DFT results

HfFeH (Pmma, no. 51) by DFT (PBEsol) -> Hill-averaged shear modulus G<sub>H</sub> 73.91 GPa, Young's modulus (Voigt–Reuss–Hill average) 194.0 GPa, Poisson's ratio (Voigt–Reuss–Hill average) 0.313, polycrystalline longitudinal sound velocity 4.757 km/s, S-wave velocity of the polycrystalline material 2.483 km/s, Θ<sub>D</sub> (elastic) 373.4 K
C<sub>6</sub>Al<sub>2</sub>Cl<sub>10</sub>N<sub>2</sub>S<sub>4</sub> (P-1, no. 2), under 1.5 GPa pressure by r2SCAN+D3(BJ) (remark: doubtful) -> CBM effective mass 1.89 m0
Ti<sub>6</sub>N<sub>6</sub>TeS<sub>2</sub> (P-31m, no. 162) by mBEEF -> density of states within about 0.4 eV of the Fermi energy 0.122 states/eV per atom
GeClF<sub>3</sub> (Cmc2<sub>1</sub>, no. 36), under 3 GPa pressure by DFT (r2SCAN) -> CBM effective mass 0.60 m0
ordered Cd<sub>2</sub>Sn<sub>0.5</sub>Si<sub>0.5</sub>O<sub>4</sub> (P2/m, no. 10), under 3 GPa pressure by DFT (r2SCAN) -> CBM effective mass 0.20 m0
RbAuF<sub>4</sub> (rubidium tetrafluoroaurate) (P4/mmm, no. 123), under 2.5 GPa pressure by DFT (LDA) -> density of states within about 0.2 eV of the Fermi energy 0.155 states/eV per atom
SrPdP (P63/mmc) by DFT (PBEsol) -> atomic volume 21.5 Å³/atom
MnFe<sub>5</sub>GeGa (Amm2, no. 38), uniaxial strain ∥ [010]: +1.5% by rMS-RPBEl -> density of states within about 0.2 eV of the Fermi energy 0.715 states/eV per atom, spin polarization near E<sub>F</sub> 13.52 %, highest spin moment of any atom 2.301 Bohr magnetons
YAuSnS3 (Cmcm), +0.75% biaxial strain in the (001) plane by PET-MAD-S 1.6+D3(BJ) (machine-learned potential) -> strain energy E<sub>s</sub> 0.784 meV/atom, mean in-plane stress σ<sub>∥</sub> (positive = tensile) 0.681 GPa
CrPt<sub>5</sub>P (P4/mmm, no. 123) by MACE-MPA-0 (machine-learned potential) -> Hill-averaged shear modulus G<sub>H</sub> 69.59 GPa, Young's modulus (Voigt–Reuss–Hill average) 188.8 GPa, C<sub>11</sub> 296.2 GPa, C<sub>12</sub> 203.1 GPa, C<sub>13</sub> 153.7 GPa, C<sub>33</sub> 365.4 GPa
LiMgLa2Ru2Si4 (C222) by r2SCAN+SOC -> atomic volume 18.4 Å³/atom
Ca8Mg5Zn (Cmmm), at 1 GPa by DFT (PBEsol) -> density of states within about 0.4 eV of the Fermi energy 0.795 states/eV per atom
L10 FeNi (P4/mmm), -2.4% uniaxial strain along [001] by DFT (PBEsol) -> calculated VBM–CBM gap 0.00 eV
Hf5S3Se6Te (P3m1) by rev-vdW-DF2 -> ρ<sub>calc</sub> 7.194 g/cm3, average nearest-neighbour interatomic distance 2.635 angstrom, unit-cell parameter a 3.715 angstrom, c-axis lattice parameter 30.71 angstrom, mean distance d<sub>avg</sub> of the 6 nearest atoms from the Hf site 2.656 angstrom
CoI2, sheet, on the lattice of CdI2 by hybrid DFT (HSE06) -> net spin moment 1.00 μB/atom
NiIn<sub>2</sub>S<sub>4</sub> (nickel indium sulfide) (I-4, no. 82) by vdW-DF2 -> net spin moment 0.28 μB/atom